Crystal & Space group & Case & Theory & Remark & Result \\
\hline
IrRh4Al5 & P4/m & - & mBEEF & - & density of electronic states g(E) within roughly 0.2 eV on either side of the Fermi level 0.255 states/eV per atom \\
CN₂OTi₄ & P2/m & - & HSE12s & - & density of electronic states g(E) within roughly 0.2 eV on either side of the Fermi level 0.309 states/eV per atom \\
CrB-type ScSi & Cmcm & - & LDA & - & density of electronic states g(E) within roughly 0.2 eV on either side of the Fermi level 0.514 states/eV per atom; avg. Fermi velocity v_F 4.305 10⁵ m/s \\
Y3AsS2 & P-3m1 & - & r2SCAN & - & density of electronic states g(E) within roughly 0.2 eV on either side of the Fermi level 0.364 states/eV per atom; direction-averaged Drude plasma frequency 4.911 eV; ω_p (basal plane) 5.030 eV; Drude plasma energy ħω_p along the c axis 4.662 eV; orientation-averaged ρλ product 16.21 10⁻¹⁶ Ω m²; in-plane ρ_0 × λ (⊥ c) 15.19 10⁻¹⁶ Ω m² \\
Mg₃Rh₄Ti & P4/mmm & - & MS1 & - & density of electronic states g(E) within roughly 0.2 eV on either side of the Fermi level 0.365 states/eV per atom \\
HfIrRhSn & F4̄3m & - & HSE06 & - & density of electronic states g(E) within roughly 0.2 eV on either side of the Fermi level 0.586 states/eV per atom; avg. Fermi velocity v_F 4.811 10⁵ m/s \\
ZrTi4C5 & I4/m & - & SCAN & - & density of electronic states g(E) within roughly 0.2 eV on either side of the Fermi level 0.130 states/eV per atom \\
PbMoF6 & R-3 & - & LDA+U+SOC & - & density of electronic states g(E) within roughly 0.2 eV on either side of the Fermi level 0.915 states/eV per atom; maximum atom-resolved spin moment 1.638 μ_B; maximum absolute site-resolved orbital moment m_orb 0.322 μ_B \\
LaMgPdSi₂ & I4̄m2 & - & HSE06 & - & density of electronic states g(E) within roughly 0.2 eV on either side of the Fermi level 0.203 states/eV per atom \\
YTiCu2 & P4/mmm & on the lattice of YTiRu2 & HSE06 & - & density of electronic states g(E) within roughly 0.2 eV on either side of the Fermi level 0.577 states/eV per atom; spin polarization around the Fermi energy 7.78 %; maximum atom-resolved spin moment 0.905 μ_B \\
Al₂BaGe₂ & I4/mmm & - & WC & - & density of electronic states g(E) within roughly 0.2 eV on either side of the Fermi level 0.228 states/eV per atom \\
IrOsSe₆Sr & P312 & - & r2SCAN & doubtful: it relaxed to a cell whose proportions differ from the given one's by over 8% & density of electronic states g(E) within roughly 0.2 eV on either side of the Fermi level 0.731 states/eV per atom \\
Ba₄Zn & I4/m & - & PBEsol & - & density of electronic states g(E) within roughly 0.2 eV on either side of the Fermi level 1.240 states/eV per atom; Voigt–Reuss–Hill shear modulus 7.79 GPa; E_VRH 19.23 GPa; C11 18.38 GPa; C12 10.53 GPa; C13 5.45 GPa \\
D019 InNi₃ & - & - & r2SCAN & - & density of electronic states g(E) within roughly 0.2 eV on either side of the Fermi level 0.845 states/eV per atom; spin polarization around the Fermi energy -60.40 %; maximum atom-resolved spin moment 0.323 μ_B \\
AlHfTa & Ima2 & - & PBEsol & - & density of electronic states g(E) within roughly 0.2 eV on either side of the Fermi level 0.487 states/eV per atom; Voigt–Reuss–Hill shear modulus 76.64 GPa; E_VRH 196.5 GPa; direction-averaged Drude plasma frequency 2.932 eV; orientation-averaged ρλ product 22.40 10⁻¹⁶ Ω m²; Poisson's ratio (Voigt–Reuss–Hill average) 0.282 \\
BaZn2Al3 & P6/mmm & - & r2SCAN & - & density of electronic states g(E) within roughly 0.2 eV on either side of the Fermi level 0.405 states/eV per atom; direction-averaged Drude plasma frequency 5.949 eV; ω_p (basal plane) 5.862 eV; Drude plasma energy ħω_p along the c axis 6.120 eV; orientation-averaged ρλ product 12.67 10⁻¹⁶ Ω m²; in-plane ρ_0 × λ (⊥ c) 12.65 10⁻¹⁶ Ω m² \\
V2Pd & Fd-3m & - & HSE12+SOC & - & density of electronic states g(E) within roughly 0.2 eV on either side of the Fermi level 0.589 states/eV per atom \\
CGaNb₂ & R3m & - & HSE06 & - & density of electronic states g(E) within roughly 0.2 eV on either side of the Fermi level 0.331 states/eV per atom; avg. Fermi velocity v_F 5.718 10⁵ m/s \\
Ni₆TiV & Cmmm & - & PBEsol & - & density of electronic states g(E) within roughly 0.2 eV on either side of the Fermi level 0.721 states/eV per atom; Voigt–Reuss–Hill shear modulus 103.3 GPa; E_VRH 269.2 GPa; Poisson's ratio (Voigt–Reuss–Hill average) 0.303; polycrystalline longitudinal sound velocity 6.566 km s⁻¹; isotropic aggregate V_S 3.490 km s⁻¹ \\
Hf₂NZr & Cmmm & +2.4% uniaxial strain along [010], other dimensions held & HSE06 & - & density of electronic states g(E) within roughly 0.2 eV on either side of the Fermi level 0.317 states/eV per atom; avg. Fermi velocity v_F 5.054 10⁵ m/s; strain energy E_s 8.319 meV/atom; axial stress under uniaxial loading (tensile positive) 6.075 GPa \\
Al₃CuPt₂ & P3̄m1 & - & PBEsol & - & density of electronic states g(E) within roughly 0.2 eV on either side of the Fermi level 0.215 states/eV per atom; Voigt–Reuss–Hill shear modulus 46.49 GPa; E_VRH 128.1 GPa; C11 273.3 GPa; C12 141.5 GPa; C13 111.3 GPa \\
CuF₆PdRb₂ & Fm3̄m & - & LDA & - & density of electronic states g(E) within roughly 0.2 eV on either side of the Fermi level 0.372 states/eV per atom; maximum atom-resolved spin moment 0.000 μ_B \\
AlAsGa₃Sb₃ & P3m1 & -3% uniaxial strain along [11-20] & LDA & - & density of electronic states g(E) within roughly 0.2 eV on either side of the Fermi level 0.037 states/eV per atom; strain energy E_s 7.163 meV/atom; axial stress under uniaxial loading (tensile positive) -2.968 GPa \\
N₅Ta₃TiV & P3m1 & - & HSE06 & - & density of electronic states g(E) within roughly 0.2 eV on either side of the Fermi level 0.195 states/eV per atom \\